Computed values

Within B3LYP-D4/C-PCM with 12 explicit outer waters, aqueous [Ru(C3H6NO2)(H2O)4]²⁺ (octahedral, doublet, ligand bound by 1 amine N and 1 carboxyl O; ligand, in any protonation state: L-alaninate) is found to have an average Ru–O bond distance for coordinated carboxy groups of 1.983 Å, a mean ruthenium–amine nitrogen bond length of 2.072 Å, an average ruthenium–water bond length of 2.065 Å, a number of solute–H···OH₂ hydrogen bonds to the outer waters of 8 and a number of hydrogen bonds donated to the solute by outer-shell water molecules of 2.